Calculated properties

Within r2SCAN+rVV10, monoclinic Gd₃NTe₃ in P2₁/c is found to have a net moment of 0.00 μB per atom.

tetragonal chromium niobium oxide CrNbO₄ in I4₁md was studied in HSE06 (remark: the magnetic order is undecided), where its net moment equals 0.00 μB per atom.

orthorhombic intermetallic MoGaAl in Amm2 was studied in r2SCAN, where its net moment equals 0.00 μB per atom.

Within r2SCAN, orthorhombic dysprosium ruthenium silicide DyRuSi₂ in Cmcm (remark: 4f moments left out) is found to have a net moment of 0.00 μB per atom.

Within r2SCAN+rVV10, trigonal NaIrSeS in P3m1 is found to have a net moment of 0.00 μB per atom.

orthorhombic Cs₂CaLa₂Ti₄O₁₃ in Cmc2₁ was studied in r2SCAN, where its net moment equals 0.00 μB per atom.

Within r2SCAN, LiScSi in F-43m is found to have a net moment of 0.00 μB per atom.

Within r2SCAN, tetragonal intermetallic ScMg₂Rh₂ in I4/mmm is found to have a net moment of 0.00 μB per atom.

Within r2SCAN, trigonal sodium tin fluoride NaSn₂F₉ in P3̄c1 is found to have a net moment of 0.00 μB per atom.

Within r2SCAN, Bi2O3 in C2 is found to have a net moment of 0.00 μB per atom.

tetragonal Li₂CdSiO₄ in I4̄2m was studied in r2SCAN, where its net moment equals 0.00 μB per atom.

Within r2SCAN, monoclinic copper selenide Cu₂Se in P2₁/c is found to have a net moment of 0.00 μB per atom.

Within r2SCAN+rVV10, CuAl3PN5 in C2221 is found to have a net moment of 0.00 μB per atom.

Within PBEsol, monoclinic scandium titanium carbide Sc₃Ti₃C₅ in Cm (remark: the magnetic order is undecided) is found to have a net moment of 0.07 μB per atom.

Within r2SCAN, Er4WN4 in I4/m (remark: 4f moments left out; the magnetic order is undecided) is found to have a net moment of 0.00 μB per atom.

CoSbSe in Pmn21 was studied in r2SCAN+D3, where its net moment equals 0.00 μB per atom.

Within PBEsol, monoclinic scandium zirconium molybdenum nitride Sc₂Zr₃MoN₆ in C2/m is found to have a net moment of 0.00 μB per atom.

rhombohedral hafnium zirconium silver nitride HfZr₂Ag₂N₂ in R3̄m was studied in r2SCAN, where its net moment equals 0.00 μB per atom.

Within r2SCAN, orthorhombic intermetallic Ba₃MgAu₅ in Pnma is found to have a net moment of 0.00 μB per atom.

Within r2SCAN, tetragonal lanthanum zinc oxide La₂ZnO₄ in I4/mmm is found to have a net moment of 0.00 μB per atom.

Within r2SCAN, tetragonal CeSbSe in P4/nmm (remark: the magnetic order is undecided) is found to have a net moment of 0.29 μB per atom.

Within r2SCAN+U, monoclinic copper scandium titanium oxide CuScTi₁₂O₂₆ in C2/m is found to have a net moment of 0.00 μB per atom.

Hf4Zr2Ti2N9 in Immm was studied in r2SCAN, where its net moment equals 0.00 μB per atom.

orthorhombic molybdenum oxide MoO₃ in Pbcn was studied in HSEsol, where its net moment equals 0.00 μB per atom.